- SbSeBr (Pnma): r2SCAN+rVV10 compression modulus 22 GPa
- ordered Na₀.₅Li₀.₅GdO₂ (P2/c, No. 13): r²SCAN compression modulus 101 GPa
- SrNiSi3 (I4mm): r²SCAN compression modulus 97 GPa
- B2 Ir2 Y1 (Fddd, No. 70): PBE compression modulus 198 GPa
- Cu1 O2 Tl1 (Cmcm, No. 63): r2SCAN+rVV10 compression modulus 43 GPa
- Au2 Si2 Th1 (I4/mmm, No. 139), without spin polarization: PBE compression modulus 127 GPa
- F4 La1 Sr1 (P4/mmm, No. 123): r²SCAN compression modulus 82 GPa
- Cd1 F2 (R3̄m, No. 166): r2SCAN+rVV10 compression modulus 55 GPa [expt.: Cd1 F2 (fluorite, Fm-3m): bulk modulus = 100.53 GPa (295 K, isothermal, ultrasonic pulse)]